{"formula": "AgIn₅Se₄S₄", "sg": "P4̄2m, No. 111", "xc": "r2SCAN+rVV10", "Ag phonon band center [cm^-1]": 75, "In phonon band center [cm^-1]": 123, "Se phonon band center [cm^-1]": 146, "S phonon band center [cm^-1]": 241}
{"formula": "Bi₂Ge₃Se₆", "sg": "R3m, No. 160", "xc": "r2SCAN+rVV10", "Bi phonon band center [cm^-1]": 74, "Ge phonon band center [cm^-1]": 123, "Se phonon band center [cm^-1]": 120}
{"formula": "ordered W₀.₅Mo₀.₅TeSe", "sg": "P6̄m2, No. 187", "xc": "r2SCAN+rVV10", "W phonon band center [cm^-1]": 156, "Mo phonon band center [cm^-1]": 215, "Te phonon band center [cm^-1]": 143, "Se phonon band center [cm^-1]": 192}
{"formula": "Cu₂MgF₆", "sg": "Pnnm, No. 58", "xc": "r²SCAN", "Cu phonon band center [cm^-1]": 209, "Mg phonon band center [cm^-1]": 339, "F phonon band center [cm^-1]": 300}
{"formula": "SrCaZnBi₂", "sg": "Cmc2₁, No. 36", "xc": "r2SCAN+rVV10", "Sr phonon band center [cm^-1]": 92, "Ca phonon band center [cm^-1]": 168, "Zn phonon band center [cm^-1]": 116, "Bi phonon band center [cm^-1]": 76}
{"formula": "LiLa2HO3", "sg": "Immm", "xc": "r²SCAN", "Li phonon band center [cm^-1]": 447, "La phonon band center [cm^-1]": 137, "O phonon band center [cm^-1]": 323, "H phonon band center [cm^-1]": 1025}
{"formula": "trivanadium heptoxide", "sg": "Pmmn, No. 59", "xc": "r2SCAN+U+rVV10", "V phonon band center [cm^-1]": 359, "O phonon band center [cm^-1]": 457}
{"formula": "Zr₄Pt₂N", "sg": "Fd3̄m, No. 227", "xc": "r²SCAN", "Zr phonon band center [cm^-1]": 175, "Pt phonon band center [cm^-1]": 97, "N phonon band center [cm^-1]": 432}
{"formula": "ZnBeSe2", "sg": "Pmn21", "xc": "r²SCAN", "Zn phonon band center [cm^-1]": 156, "Be phonon band center [cm^-1]": 435, "Se phonon band center [cm^-1]": 166}
{"formula": "La2OSe2", "sg": "Pnma", "xc": "r2SCAN+rVV10", "La phonon band center [cm^-1]": 119, "O phonon band center [cm^-1]": 339, "Se phonon band center [cm^-1]": 129}
{"formula": "cubic vanadium nitride", "xc": "r²SCAN", "V phonon band center [cm^-1]": 217, "N phonon band center [cm^-1]": 509}
{"formula": "Sr3AlO4F", "sg": "I4/mcm", "xc": "r²SCAN", "Sr phonon band center [cm^-1]": 142, "Al phonon band center [cm^-1]": 488, "O phonon band center [cm^-1]": 381, "F phonon band center [cm^-1]": 253}
{"formula": "calcium phosphide", "sg": "Ia3̄, No. 206", "xc": "r2SCAN+rVV10", "Ca phonon band center [cm^-1]": 177, "P phonon band center [cm^-1]": 223}
{"formula": "platinum(II,IV) oxide", "sg": "Pm3̄n, No. 223", "xc": "r²SCAN", "Pt phonon band center [cm^-1]": 168, "O phonon band center [cm^-1]": 510}
{"formula": "Cu(O₂)F", "sg": "C222₁, No. 20", "xc": "r2SCAN+rVV10", "average phonon frequency [cm^-1]": 380, "Debye temperature from the mean phonon frequency [K]": 729, "max. phononic bandgap width [cm^-1]": 497, "zero-point energy [meV atom⁻¹]": 70.7, "cv at 298 K [kJ/(kg K)]": 0.657}
{"formula": "Mn₃Al₉Si", "sg": "P6₃/mmc, No. 194", "xc": "r²SCAN", "Mn phonon band center [cm^-1]": 240, "Al phonon band center [cm^-1]": 259, "Si phonon band center [cm^-1]": 313}